Relaxed structures from a DFT study of these cases:
- an O vacancy with added F near the interface of amorphous La2O3 on amorphous SiO2
- an O vacancy near the interface of amorphous La2O3 on amorphous SiO2

They can include metastable forms and reference structures, such as a clean host or a free molecule. Learned potentials proposed many of the starting structures, and made any amorphous part.

A periodic cell (FLa36O123Si35, charge +1), relaxed in r2SCAN:
195
Lattice="11 0 0 0 11 0 0 0 26.0342" pbc="T T T"
Si 1.328 3.94 0.08
O 4.539 5.835 0.055
La 4.893 10.495 0.073
O 5.721 8.146 0.301
O 0.88 8.242 0.317
La 1.321 0.899 0.446
O 7.38 10.87 0.583
O 9.935 0.497 0.825
La 8.691 3.031 0.8
O 0.074 3.328 0.9
O 2.694 3.419 0.866
La 10.271 6.499 0.913
O 3.007 10.46 1.118
La 2.757 7.116 1.334
O 5.934 3.345 1.575
O 8.707 5.007 2.218
La 7.256 9.097 2.509
O 5.377 10.645 2.49
O 0.854 6.169 2.612
O 9.543 8.356 2.57
La 6.345 5.439 2.729
O 1.236 0.994 2.864
O 8.46 2.055 2.891
O 4.021 5.859 2.944
La 10.066 0.155 3.256
La 2.621 4 3.333
La 6.209 1.712 3.412
O 2.593 8.334 3.351
La 3.072 10.624 3.491
O 6.357 7.585 4.022
La 0.235 7.689 4.197
La 9.412 4.077 4.312
O 3.66 2.214 4.357
O 6.764 4.078 4.472
O 8.149 10.138 4.502
O 0.865 3.911 4.9
La 3.984 7.35 4.949
O 0.643 10.08 4.927
O 10.108 1.783 4.979
O 9.418 6.206 5.515
La 1.245 1.681 5.596
O 3.645 5.088 5.625
O 6.297 1.446 5.716
O 3.583 9.854 5.878
La 7.809 8.287 5.973
O 1.746 7.422 6.156
La 5.285 3.536 6.261
La 8.454 0.952 6.38
La 1.621 5.146 6.881
F 5.55 7.834 6.943
La 1.535 9.592 7.043
O 8.778 3.098 7.521
O 7.502 10.169 7.515
O 1.633 2.739 7.597
La 5.083 10.531 7.619
O 10.671 0.299 7.679
La 8.834 5.594 7.943
O 8.989 7.882 7.976
O 6.333 4.884 8.073
O 5.158 1.931 8.289
O 10.988 5.098 8.617
O 2.908 10.761 8.596
O 2.976 5.266 8.843
La 10.63 2.624 9.004
La 9.446 9.849 9.145
La 4.886 6.549 9.165
La 7.078 2.908 9.293
La 3.143 2.317 9.384
O 5.061 8.978 9.659
O 8.902 1.309 9.992
O 8.564 4.536 10.188
O 0.375 8.893 10.443
La 1.336 5.711 10.511
O 1.211 3.382 10.687
La 2.783 9.713 10.796
O 3.244 7.092 11.116
O 2.671 0.988 11.192
O 6.177 6.505 11.151
O 4.175 3.66 11.427
O 8.542 9.765 11.352
O 6.548 2.288 11.563
La 6.398 8.808 11.595
La 8.563 1.085 12.22
La 8.078 5.314 12.202
Si 5.383 3.078 12.357
O 4.897 10.445 12.372
O 10.679 6.219 12.617
La 10.368 8.74 12.585
La 2.023 2.493 12.679
La 4.31 6.043 12.844
O 0.009 1.373 12.992
O 5.989 4.355 13.144
O 1.945 5.002 13.123
O 1.638 9.575 13.062
O 8.847 3.286 13.257
O 8.23 7.637 13.315
O 4.634 1.999 13.367
Si 4.793 0.387 13.657
Si 0.586 5.576 13.804
O 5.732 7.703 13.849
O 9.55 10.588 14.017
Si 10.634 0.7 14.433
O 3.414 0.101 14.466
Si 2.121 10.114 14.492
O 6.17 0.248 14.553
O 10.789 4.417 14.634
Si 7.184 7.74 14.562
Si 9.49 3.412 14.723
O 0.987 6.763 14.89
O 0.945 0.045 15.167
O 9.998 1.966 15.29
O 3.557 6.295 15.41
O 2.546 8.828 15.395
O 7.388 9.086 15.454
O 7.488 6.504 15.585
O 8.337 4.03 15.704
Si 2.251 7.293 15.748
Si 6.746 10.494 15.885
O 5.692 4.73 16.164
Si 7.295 5.099 16.339
Si 4.28 5.37 16.602
O 7.838 0.409 16.664
O 5.491 10.266 16.884
O 3.159 4.254 16.954
O 2.105 7.237 17.36
O 0.979 2.887 17.726
O 4.516 6.374 17.849
O 7.638 5.171 17.936
Si 8.288 1.158 18.022
O 9.898 1.336 18.133
O 7.576 2.605 18.181
Si 2.384 3.537 18.185
Si 3.365 7.399 18.39
O 3.92 8.894 18.447
Si 5.187 9.879 18.416
O 3.392 2.388 18.694
Si 10.765 2.555 18.757
O 9.776 3.836 18.918
Si 8.156 3.956 18.88
O 6.506 9.159 19.07
O 4.809 0.214 19.254
O 7.833 0.355 19.339
O 1.95 4.59 19.35
Si 3.761 1.291 19.817
O 2.923 6.955 19.855
Si 7.578 9.932 20.017
O 0.396 2.192 20.216
O 2.429 0.519 20.315
O 9.021 9.229 20.264
O 7.628 4.097 20.406
Si 2.514 5.547 20.523
O 4.423 2.131 21.046
Si 1.095 1.021 21.101
O 3.831 4.787 21.062
O 0.33 8.242 21.2
O 0.015 10.836 21.194
Si 10.242 9.433 21.335
O 6.802 10.173 21.412
O 1.5 5.963 21.728
Si 4.399 3.523 21.865
Si 7.448 3.865 21.988
Si 1.339 7.514 22.242
O 2.862 8.131 22.258
O 5.871 3.892 22.379
O 1.616 1.573 22.538
O 8.01 2.421 22.503
O 8.127 5.061 22.825
O 9.546 9.413 22.784
Si 6.288 10.136 22.909
O 4.736 9.735 23.143
O 3.499 3.349 23.208
Si 3.854 8.407 23.482
O 6.366 0.6 23.597
O 0.81 7.792 23.745
Si 2.438 2.218 23.777
O 7.156 9.073 23.766
Si 7.543 1.705 23.892
O 4.891 7.232 23.862
Si 8.735 8.739 23.977
O 8.967 7.163 24.098
Si 8.287 5.697 24.301
O 8.788 0.904 24.575
O 1.356 3.029 24.697
O 0.938 10.38 24.728
O 3.344 1.358 24.812
O 3.008 8.698 24.854
Si 1.296 8.86 24.93
O 6.967 2.747 24.959
O 6.84 5.962 25.033
O 9.189 4.905 25.332
Si 5.521 6.876 25.341
O 9.169 9.362 25.403
La 4.818 3.558 25.668
O 1.331 5.52 25.945
Si 8.814 10.887 25.883

A periodic cell (FLa36O123Si35, charge +2, net moment 1 μB), relaxed in r2SCAN:
195
Lattice="11 0 0 0 11 0 0 0 26.0342" pbc="T T T"
Si 1.443 3.814 0.066
O 4.557 5.816 0.064
O 0.92 8.138 0.28
O 5.701 8.141 0.258
La 1.354 0.745 0.479
O 7.421 10.866 0.52
O 9.964 0.462 0.842
La 8.736 2.957 0.792
La 10.501 6.228 0.764
O 2.784 3.261 0.868
O 0.149 3.376 0.945
O 3.055 10.294 1.071
La 2.903 7.286 1.339
O 6.137 3.351 1.568
O 8.877 4.981 2.225
La 7.228 9.078 2.395
O 5.425 10.725 2.361
O 1.106 6.131 2.493
La 6.54 5.408 2.768
O 9.489 8.512 2.768
O 8.623 2.081 2.941
O 4.187 5.924 2.939
O 1.268 0.652 2.983
La 10.022 0.019 3.324
La 2.707 4.135 3.252
O 2.746 8.412 3.434
La 3.29 10.676 3.42
La 6.405 1.619 3.456
O 6.491 7.579 4.032
La 0.201 7.516 4.163
O 3.705 2.29 4.283
La 9.567 3.961 4.297
O 7.839 10.479 4.252
O 6.88 4.021 4.516
O 0.951 3.995 4.818
La 4.107 7.256 4.922
O 10.32 1.685 5.052
O 10.472 9.45 5.434
O 9.598 6.154 5.504
La 1.548 1.752 5.561
O 3.653 5.098 5.613
O 6.267 1.399 5.817
La 8.181 8.49 5.787
O 2.914 10.676 5.978
O 1.802 7.456 6.05
La 5.313 3.534 6.22
La 8.56 1 6.385
La 1.549 5.238 6.833
F 5.499 8.121 6.845
La 1.298 9.486 7.086
O 8.777 3.095 7.53
O 7.51 10.296 7.515
La 5.131 10.658 7.514
O 1.706 2.855 7.599
O 10.724 0.302 7.931
La 8.757 5.636 7.891
O 8.887 7.912 7.97
O 6.168 4.875 8.091
O 5.061 1.888 8.323
O 10.933 5.221 8.568
O 3.195 9.21 8.564
O 2.909 5.402 8.875
La 10.684 2.619 9.012
La 4.741 6.837 9.109
La 9.33 9.867 9.215
La 7.071 2.933 9.278
La 3.249 2.932 9.371
O 5.122 9.29 9.697
O 8.902 1.392 10.05
O 8.468 4.63 10.142
La 1.159 5.968 10.48
O 0.271 8.811 10.543
O 1.161 3.612 10.656
O 2.532 1.142 10.76
La 2.672 9.77 10.889
O 6.067 6.679 11.112
O 3.186 7.265 11.124
O 8.465 9.837 11.431
O 4.143 3.79 11.517
O 6.516 2.399 11.574
La 6.34 8.899 11.744
La 8.014 5.383 12.168
La 8.543 1.184 12.264
Si 5.368 3.167 12.409
O 4.714 10.501 12.426
La 1.981 2.55 12.521
O 10.621 6.274 12.631
La 10.285 8.79 12.691
La 4.227 6.109 12.826
O 0.038 1.435 13.041
O 1.896 5.051 13.108
O 1.574 9.702 13.108
O 8.857 3.391 13.242
O 5.973 4.451 13.177
O 8.151 7.66 13.34
O 4.583 2.062 13.361
Si 4.706 0.456 13.71
Si 0.552 5.631 13.808
O 5.668 7.743 13.889
O 9.506 10.689 14.032
O 3.329 0.223 14.537
Si 10.61 0.776 14.479
O 6.106 0.282 14.554
Si 7.121 7.761 14.608
Si 2.064 10.192 14.56
Si 9.466 3.5 14.731
O 10.761 4.503 14.676
O 0.968 6.847 14.861
O 0.865 0.067 15.256
O 9.952 2.047 15.297
O 3.518 6.317 15.403
O 2.539 8.878 15.394
O 7.357 9.138 15.437
O 8.29 4.087 15.691
O 7.423 6.558 15.652
Si 2.232 7.34 15.748
Si 6.694 10.528 15.892
O 5.654 4.737 16.164
Si 7.246 5.126 16.366
Si 4.238 5.376 16.591
O 7.786 0.435 16.67
O 3.12 4.258 16.938
O 5.433 10.267 16.871
O 2.082 7.273 17.358
O 0.967 2.86 17.735
O 4.487 6.377 17.835
Si 8.266 1.159 18.035
O 7.609 5.171 17.956
O 9.877 1.33 18.125
O 7.554 2.604 18.194
Si 2.383 3.502 18.171
Si 3.342 7.395 18.398
Si 5.178 9.866 18.414
O 3.911 8.883 18.483
O 3.412 2.354 18.644
Si 10.75 2.539 18.766
O 9.762 3.824 18.926
Si 8.141 3.952 18.889
O 6.525 9.144 19.007
O 4.828 0.196 19.267
O 7.832 0.341 19.35
O 1.974 4.525 19.368
Si 3.759 1.273 19.792
O 2.905 6.908 19.849
Si 7.598 9.89 19.978
O 0.374 2.161 20.226
O 9.048 9.195 20.21
O 2.417 0.499 20.261
O 7.606 4.09 20.412
Si 2.518 5.499 20.53
O 4.391 2.115 21.034
Si 1.097 0.981 21.081
O 3.825 4.767 21.125
O 0.358 8.206 21.157
O 0.02 10.794 21.189
Si 10.257 9.383 21.295
O 6.824 10.059 21.385
O 1.488 5.916 21.72
Si 4.389 3.48 21.894
Si 7.44 3.84 21.989
Si 1.353 7.473 22.204
O 2.883 8.079 22.231
O 5.868 3.831 22.406
O 1.654 1.488 22.524
O 8.037 2.406 22.493
O 9.557 9.319 22.745
O 8.102 5.054 22.817
Si 6.341 10.046 22.887
O 4.783 9.668 23.146
O 3.517 3.259 23.254
Si 3.885 8.338 23.45
O 6.449 0.515 23.565
O 0.815 7.75 23.707
Si 2.481 2.085 23.782
O 4.917 7.159 23.835
O 7.193 8.981 23.761
Si 7.595 1.653 23.868
Si 8.779 8.673 23.973
O 9.022 7.099 24.166
Si 8.296 5.646 24.302
O 8.868 0.893 24.553
O 1.381 2.827 24.747
O 0.954 10.313 24.746
O 3.397 1.204 24.793
O 3.026 8.633 24.812
Si 1.322 8.787 24.897
O 6.989 2.663 24.951
O 6.866 5.921 25.066
O 9.201 4.789 25.286
Si 5.536 6.841 25.326
O 9.22 9.341 25.378
La 4.915 3.554 25.697
O 1.501 5.38 25.825
Si 8.87 10.864 25.852
La 4.928 10.514 25.979

A periodic cell (FLa36O123Si35, charge +3), relaxed in r2SCAN:
195
Lattice="11 0 0 0 11 0 0 0 26.0342" pbc="T T T"
Si 1.485 3.784 0.034
O 4.672 5.789 0.166
O 0.924 8.097 0.297
O 5.732 8.148 0.256
La 1.36 0.724 0.455
O 7.423 10.868 0.497
La 10.545 6.136 0.714
O 9.968 0.43 0.835
La 8.741 2.927 0.762
O 2.807 3.207 0.846
O 0.173 3.414 0.92
O 3.066 10.295 1.082
La 2.938 7.275 1.324
O 6.131 3.292 1.518
O 8.875 4.955 2.179
La 7.233 9.105 2.328
O 5.431 10.714 2.38
O 1.149 6.117 2.456
La 6.5 5.386 2.631
O 8.627 2.065 2.918
O 9.466 8.495 2.907
O 1.277 0.677 2.962
O 4.159 5.902 2.978
La 2.671 4.124 3.212
La 10.039 0.045 3.319
La 6.419 1.625 3.444
O 2.728 8.414 3.438
La 3.277 10.703 3.426
O 6.506 7.522 3.892
La 0.345 7.554 4.095
O 3.676 2.328 4.314
La 9.514 3.985 4.296
O 7.866 10.458 4.291
O 6.888 4.031 4.439
O 0.944 4.08 4.823
La 4.153 7.281 4.918
O 10.312 1.75 5.042
O 10.611 9.513 5.38
O 9.56 6.225 5.495
La 8.276 8.285 5.505
La 1.532 1.83 5.592
O 3.685 5.188 5.735
O 6.264 1.358 5.806
O 2.836 10.752 6.035
O 1.818 7.516 6.08
La 5.362 3.622 6.201
La 8.63 0.917 6.384
F 5.654 8.472 6.583
La 1.523 5.298 6.852
La 1.198 9.536 7.056
La 5.157 10.875 7.381
O 8.739 3.081 7.459
O 1.583 2.925 7.643
O 8.622 8.103 7.842
O 10.606 0.266 7.891
O 6.208 5.02 8.022
La 8.655 5.704 7.951
O 7.346 0.162 8.246
O 4.943 2.074 8.202
O 10.892 5.384 8.602
O 3.538 9.086 8.686
O 2.903 5.423 8.91
La 10.601 2.797 9.094
La 4.771 6.739 9.079
La 7.112 2.625 9.196
La 9.227 9.99 9.29
La 3.167 2.965 9.383
O 4.738 9.363 9.527
O 8.506 4.483 10.059
O 9.063 1.419 10.244
La 1.161 6.058 10.522
O 0.29 8.783 10.604
O 1.13 3.683 10.695
O 2.49 1.138 10.778
O 6.131 6.702 11.036
La 2.591 9.788 10.982
O 3.221 7.288 11.184
O 6.507 2.378 11.52
O 4.123 3.797 11.508
O 8.407 9.832 11.518
La 6.326 8.851 11.792
La 8.027 5.312 12.078
La 8.53 1.187 12.39
Si 5.367 3.156 12.359
O 4.717 10.49 12.406
La 1.962 2.575 12.546
O 10.617 6.266 12.649
La 10.251 8.774 12.758
La 4.207 6.075 12.862
O 0.063 1.447 13.11
O 5.995 4.441 13.115
O 1.902 5.067 13.144
O 1.547 9.71 13.162
O 4.595 2.056 13.328
O 8.875 3.413 13.258
O 8.118 7.6 13.32
Si 4.715 0.454 13.691
Si 0.55 5.64 13.836
O 5.655 7.73 13.878
O 9.554 10.674 14.094
O 3.344 0.222 14.525
O 6.119 0.275 14.531
Si 10.637 0.783 14.543
Si 7.111 7.729 14.606
Si 2.072 10.205 14.606
O 10.773 4.506 14.708
Si 9.468 3.516 14.757
O 0.957 6.873 14.871
O 0.899 0.096 15.324
O 9.926 2.053 15.322
O 3.506 6.321 15.409
O 2.549 8.886 15.426
O 7.367 9.132 15.381
O 8.277 4.098 15.695
O 7.393 6.561 15.682
Si 2.226 7.347 15.767
Si 6.694 10.506 15.875
O 5.633 4.729 16.145
Si 7.222 5.117 16.377
Si 4.22 5.363 16.593
O 7.777 0.402 16.672
O 5.426 10.216 16.834
O 3.098 4.245 16.919
O 2.073 7.263 17.373
O 0.951 2.852 17.724
O 4.472 6.351 17.845
Si 8.261 1.128 18.038
O 7.577 5.143 17.965
O 9.871 1.306 18.115
O 7.541 2.571 18.187
Si 2.369 3.488 18.159
Si 3.336 7.378 18.411
Si 5.181 9.842 18.389
O 3.914 8.863 18.483
O 3.404 2.342 18.623
Si 10.739 2.518 18.758
O 9.742 3.797 18.926
Si 8.121 3.92 18.887
O 6.533 9.125 18.976
O 4.837 0.187 19.221
O 7.843 0.31 19.359
O 1.973 4.511 19.36
Si 3.764 1.254 19.761
O 2.9 6.894 19.863
Si 7.597 9.852 19.969
O 2.427 0.476 20.236
O 0.375 2.137 20.212
O 9.042 9.151 20.221
O 7.576 4.055 20.405
Si 2.52 5.475 20.528
O 4.401 2.091 21.008
Si 1.101 0.947 21.05
O 3.834 4.743 21.112
O 0.364 8.171 21.172
O 0.027 10.758 21.151
Si 10.264 9.351 21.289
O 6.797 10.002 21.368
O 1.495 5.879 21.729
Si 4.391 3.45 21.873
Si 7.43 3.811 21.982
Si 1.359 7.433 22.215
O 2.892 8.036 22.257
O 5.862 3.795 22.42
O 1.65 1.441 22.504
O 8.038 2.379 22.48
O 8.092 5.036 22.796
O 9.582 9.312 22.753
Si 6.355 9.983 22.881
O 3.51 3.224 23.23
O 4.802 9.609 23.188
Si 3.889 8.286 23.479
O 6.481 0.452 23.56
O 0.823 7.705 23.723
O 7.214 8.904 23.732
Si 7.606 1.614 23.847
Si 2.48 2.044 23.75
O 4.9 7.092 23.883
Si 8.803 8.635 23.962
O 9.077 7.064 24.153
Si 8.328 5.621 24.275
O 8.892 0.877 24.541
O 1.389 2.786 24.729
O 3.4 1.165 24.763
O 3.029 8.598 24.84
O 0.951 10.27 24.757
O 6.988 2.617 24.932
Si 1.322 8.745 24.908
O 6.921 5.924 25.073
O 9.227 4.733 25.238
Si 5.585 6.824 25.352
O 9.206 9.311 25.379
La 4.923 3.526 25.633
O 1.591 5.349 25.792
Si 8.879 10.845 25.832
La 4.921 10.519 25.954

A periodic cell (FLa36O123Si35, charge +2, net moment 1 μB), relaxed in r2SCAN:
195
Lattice="11 0 0 0 11 0 0 0 26.0342" pbc="T T T"
Si 1.465 3.778 0.028
O 4.625 5.739 0.047
O 5.691 8.098 0.234
O 0.927 8.081 0.303
La 1.355 0.73 0.468
O 7.419 10.826 0.489
La 10.512 6.131 0.726
O 9.96 0.417 0.825
La 8.732 2.906 0.781
O 2.787 3.213 0.849
O 0.152 3.369 0.893
O 3.07 10.334 1.072
La 2.947 7.167 1.276
O 6.146 3.265 1.537
O 8.887 4.911 2.192
La 7.206 9.045 2.323
O 1.163 6.019 2.428
O 5.422 10.677 2.373
La 6.538 5.333 2.7
O 9.428 8.39 2.799
O 8.637 2.034 2.933
O 4.188 5.843 2.905
O 1.268 0.606 2.95
La 10.023 0.015 3.306
La 2.715 4.051 3.268
O 2.738 8.36 3.362
La 3.278 10.668 3.435
La 6.426 1.547 3.496
La 0.379 7.516 3.998
O 6.49 7.492 3.955
O 7.844 10.423 4.221
O 3.694 2.185 4.273
La 9.559 3.916 4.324
O 6.902 3.972 4.475
O 0.954 3.988 4.83
La 4.12 7.206 4.884
O 10.348 1.669 5.046
O 10.508 9.418 5.27
O 9.607 6.177 5.454
La 8.37 8.242 5.46
O 3.667 5.051 5.603
La 1.553 1.757 5.667
O 6.288 1.302 5.853
O 1.83 7.436 5.924
O 2.883 10.694 6.149
La 5.378 3.554 6.239
La 8.652 0.895 6.419
La 1.521 5.287 6.83
F 5.23 8.239 6.879
La 1.123 9.444 7.011
O 8.766 3.066 7.423
La 5.2 10.803 7.576
O 1.583 2.926 7.653
O 10.564 0.172 7.832
O 8.602 8.101 7.796
La 8.634 5.682 7.923
O 6.26 4.924 8.006
O 7.373 0.152 8.304
O 4.962 2.03 8.253
O 10.874 5.375 8.546
O 2.94 5.473 8.832
La 4.802 6.84 9.104
O 1.617 8.488 9.127
La 7.139 2.632 9.202
La 10.617 2.901 9.157
La 9.248 9.972 9.33
La 3.192 3.041 9.382
O 4.837 9.28 9.658
O 8.562 4.461 10.03
O 9.111 1.427 10.246
La 1.182 6.279 10.397
O 2.507 1.171 10.728
O 1.181 3.767 10.683
O 0.092 8.708 10.754
La 2.681 9.79 10.93
O 6.213 6.701 10.988
O 3.275 7.283 11.244
O 6.53 2.378 11.523
O 4.167 3.818 11.504
O 8.413 9.87 11.569
La 6.261 8.931 11.652
La 8.057 5.355 12.05
La 8.553 1.204 12.39
Si 5.404 3.178 12.36
O 4.716 10.548 12.435
La 1.983 2.608 12.507
O 10.698 6.289 12.623
La 4.227 6.072 12.882
La 10.214 8.781 12.892
O 0.071 1.51 13.128
O 6.048 4.46 13.106
O 1.574 9.768 13.147
O 4.616 2.107 13.347
O 8.887 3.449 13.257
O 1.957 5.031 13.252
O 8.177 7.529 13.377
Si 4.725 0.507 13.715
Si 0.587 5.66 13.835
O 5.666 7.756 13.824
O 9.561 10.743 14.142
O 3.36 0.277 14.559
O 6.126 0.34 14.562
Si 10.653 0.855 14.563
Si 7.097 7.742 14.58
Si 2.086 10.259 14.593
O 10.745 4.59 14.733
Si 9.466 3.575 14.757
O 0.973 6.924 14.859
O 0.914 0.146 15.327
O 9.943 2.123 15.349
O 7.376 9.161 15.327
O 3.521 6.375 15.426
O 2.551 8.941 15.432
O 8.257 4.152 15.681
O 7.309 6.619 15.731
Si 2.234 7.4 15.761
Si 6.702 10.516 15.863
O 5.611 4.732 16.159
Si 7.196 5.151 16.378
Si 4.207 5.391 16.597
O 7.789 0.383 16.692
O 5.437 10.2 16.823
O 3.071 4.284 16.918
O 2.073 7.307 17.371
O 0.952 2.856 17.732
O 4.462 6.361 17.864
Si 8.266 1.131 18.042
O 7.564 5.153 17.968
O 9.876 1.305 18.128
O 7.548 2.576 18.166
Si 2.366 3.507 18.154
Si 3.329 7.398 18.415
Si 5.189 9.853 18.379
O 3.921 8.877 18.505
O 3.414 2.366 18.604
Si 10.738 2.525 18.762
O 9.741 3.804 18.919
Si 8.118 3.925 18.873
O 6.542 9.143 18.972
O 4.843 0.208 19.198
O 7.841 0.336 19.378
O 1.97 4.514 19.37
Si 3.77 1.275 19.739
O 2.879 6.907 19.862
Si 7.598 9.87 19.971
O 2.43 0.497 20.211
O 0.37 2.145 20.22
O 9.045 9.168 20.208
O 7.578 4.038 20.395
Si 2.519 5.486 20.531
Si 1.11 0.953 21.044
O 4.403 2.108 20.988
O 3.841 4.762 21.11
O 0.045 10.754 21.143
O 0.348 8.164 21.169
Si 10.263 9.358 21.282
O 6.797 10.002 21.368
O 1.497 5.883 21.737
Si 4.394 3.462 21.866
Si 7.437 3.796 21.972
Si 1.348 7.439 22.217
O 2.873 8.061 22.244
O 5.87 3.794 22.407
O 1.667 1.433 22.498
O 8.04 2.362 22.472
O 9.57 9.322 22.739
O 8.115 5.014 22.781
Si 6.347 9.989 22.881
O 3.512 3.228 23.216
O 4.79 9.622 23.173
Si 3.881 8.296 23.461
O 6.468 0.459 23.552
Si 2.49 2.046 23.747
O 0.815 7.711 23.724
O 7.208 8.913 23.733
Si 7.608 1.605 23.846
O 4.905 7.103 23.824
Si 8.799 8.631 23.948
O 9.071 7.057 24.111
Si 8.329 5.613 24.258
O 8.883 0.847 24.529
O 1.393 2.783 24.716
O 3.417 1.176 24.759
O 3.029 8.585 24.832
O 0.957 10.264 24.765
O 7.002 2.614 24.929
Si 1.321 8.739 24.92
O 6.916 5.923 25.032
O 9.216 4.738 25.242
Si 5.565 6.795 25.298
O 9.216 9.29 25.366
La 4.92 3.47 25.67
O 1.545 5.341 25.768
Si 8.874 10.82 25.828
La 4.915 10.491 25.964

A periodic cell (FLa36O123Si35, charge +2, net moment 1 μB), relaxed in r2SCAN:
195
Lattice="11 0 0 0 11 0 0 0 26.0342" pbc="T T T"
Si 1.46 3.751 0.015
O 4.605 5.797 0.111
O 5.654 8.158 0.233
O 0.87 8.068 0.255
La 1.287 0.688 0.41
O 7.339 10.866 0.456
La 10.554 6.066 0.663
O 9.879 0.441 0.824
La 8.656 2.954 0.774
O 2.762 3.169 0.844
O 0.114 3.421 0.862
O 2.985 10.232 1.029
La 2.905 7.293 1.314
O 6.115 3.353 1.503
O 8.862 5.009 2.169
O 5.34 10.754 2.34
O 1.12 6.107 2.422
La 7.083 9.237 2.386
La 6.478 5.446 2.624
O 1.184 0.697 2.832
O 8.559 2.138 2.924
O 4.131 5.909 2.924
O 9.466 8.568 3.138
La 9.97 0.167 3.306
La 2.679 4.112 3.256
O 2.684 8.374 3.425
La 3.163 10.72 3.403
La 6.301 1.689 3.498
O 6.425 7.588 3.898
O 3.678 2.242 4.202
La 0.408 7.425 4.173
O 7.714 10.542 4.2
La 9.459 4.01 4.33
O 6.839 4.157 4.436
O 0.905 4.158 4.829
La 4.112 7.253 4.909
O 10.297 1.775 5.023
O 10.343 9.423 5.16
O 9.489 6.236 5.489
La 8.216 8.255 5.519
La 1.491 1.855 5.645
O 3.671 5.101 5.627
O 6.39 1.592 5.796
O 2.538 10.745 5.76
O 1.838 7.471 6.076
La 5.413 3.648 6.294
La 8.574 0.958 6.401
F 5.408 8.334 6.756
La 1.61 5.275 6.93
La 1.262 9.548 7.169
O 8.804 3.121 7.457
O 1.587 2.915 7.699
O 10.546 0.14 7.768
O 8.587 8.096 7.818
La 5.119 10.618 7.915
La 8.708 5.702 7.975
O 6.323 4.992 8.06
O 7.394 0.217 8.31
O 4.995 2.025 8.329
O 10.953 5.431 8.627
O 2.938 9.922 8.634
O 2.991 5.44 8.897
La 7.155 2.626 9.226
La 10.615 2.91 9.198
La 4.945 6.782 9.188
La 9.2 9.981 9.29
La 3.204 2.949 9.453
O 5.465 9.093 9.689
O 8.62 4.461 10.081
O 9.137 1.423 10.258
La 1.249 6.135 10.546
O 0.344 8.679 10.637
O 1.18 3.735 10.75
O 2.572 1.226 10.934
La 2.672 9.826 10.934
O 6.208 6.582 11.149
O 3.321 7.321 11.15
O 4.204 3.823 11.544
O 6.575 2.391 11.558
O 8.531 9.858 11.555
La 6.395 8.888 11.767
La 8.091 5.313 12.116
La 8.602 1.177 12.41
Si 5.435 3.168 12.402
O 4.766 10.521 12.397
La 2.019 2.624 12.63
O 10.676 6.257 12.658
La 10.32 8.77 12.776
La 4.314 6.096 12.861
O 0.107 1.471 13.149
O 6.067 4.429 13.189
O 1.983 5.117 13.178
O 1.578 9.725 13.181
O 8.93 3.405 13.296
O 4.651 2.074 13.367
O 8.208 7.564 13.37
Si 4.76 0.464 13.688
Si 0.608 5.653 13.848
O 5.71 7.713 13.926
O 9.608 10.688 14.143
O 3.4 0.225 14.539
O 6.169 0.275 14.525
Si 10.692 0.797 14.578
Si 7.172 7.725 14.621
Si 2.118 10.218 14.612
O 10.845 4.504 14.72
Si 9.532 3.521 14.785
O 0.984 6.893 14.888
O 0.965 0.12 15.354
O 9.99 2.067 15.374
O 3.545 6.332 15.422
O 2.593 8.899 15.444
O 7.426 9.134 15.393
O 8.343 4.116 15.725
O 7.444 6.579 15.731
Si 2.264 7.36 15.767
Si 6.726 10.497 15.863
O 5.676 4.734 16.158
Si 7.266 5.127 16.387
Si 4.254 5.36 16.588
O 7.785 0.399 16.689
O 5.44 10.204 16.804
O 3.134 4.229 16.897
O 2.095 7.259 17.374
O 0.963 2.839 17.698
O 4.488 6.326 17.863
Si 8.271 1.126 18.045
O 7.602 5.149 17.982
O 9.882 1.292 18.127
Si 2.38 3.484 18.127
O 7.56 2.572 18.191
Si 3.355 7.365 18.409
Si 5.193 9.836 18.355
O 3.935 8.85 18.479
O 3.401 2.338 18.621
Si 10.757 2.511 18.741
O 9.766 3.791 18.923
Si 8.144 3.92 18.886
O 6.549 9.127 18.941
O 4.841 0.181 19.188
O 1.965 4.522 19.309
O 7.847 0.319 19.374
Si 3.762 1.235 19.741
O 2.911 6.887 19.861
Si 7.588 9.852 19.956
O 2.428 0.444 20.211
O 0.401 2.128 20.192
O 9.028 9.143 20.211
O 7.597 4.058 20.401
Si 2.508 5.462 20.497
Si 1.104 0.924 21.025
O 4.392 2.058 21
O 3.804 4.706 21.084
O 0.336 8.155 21.149
O 0.019 10.745 21.128
Si 10.247 9.343 21.279
O 6.766 9.979 21.341
O 1.472 5.858 21.69
Si 4.372 3.425 21.855
Si 7.412 3.826 21.972
Si 1.333 7.41 22.183
O 2.858 8.029 22.222
O 5.841 3.793 22.384
O 1.646 1.416 22.479
O 8.024 2.403 22.485
O 9.564 9.308 22.742
O 8.039 5.072 22.779
Si 6.318 9.989 22.854
O 3.496 3.201 23.214
O 4.763 9.612 23.152
Si 3.855 8.284 23.442
O 6.435 0.469 23.502
Si 2.462 2.025 23.73
O 0.794 7.658 23.691
O 7.183 8.922 23.714
Si 7.555 1.623 23.832
O 4.879 7.1 23.84
Si 8.77 8.645 23.953
O 9.043 7.074 24.146
Si 8.278 5.639 24.264
O 8.833 0.871 24.517
O 3.367 1.134 24.739
O 1.366 2.759 24.703
O 0.892 10.23 24.698
O 2.986 8.583 24.798
O 6.921 2.611 24.919
Si 1.279 8.712 24.871
O 6.881 5.953 25.069
O 9.166 4.721 25.205
Si 5.532 6.837 25.326
O 9.158 9.32 25.374
La 4.87 3.534 25.658
O 1.589 5.31 25.745
Si 8.8 10.852 25.815
La 4.838 10.513 25.921
